Simulation summary

BLYP predicts that substitutional Te on the As site in Ba4AsSe2Cl (P2/m) (substitution level 1/4) has a calculated max. energy gap near EF of 0.634 eV and a calculated E_LUMO − E_HOMO of 0.000 eV. r²SCAN+D3(BJ) gives the (001) face of AlSiP3 (Pnma) (9.1 Å thick layer) an electron affinity of 4.9 eV. TM predicts that Ba2Zn4Ga3Ge (C222) has a DOS near EF (about ±0.4 eV) of 0.454 states/eV per atom. PBEsol predicts that Mn2Fe3Ge3 (R-3m) (remark: doubtful) has a volume per atom of 11 Å³/atom.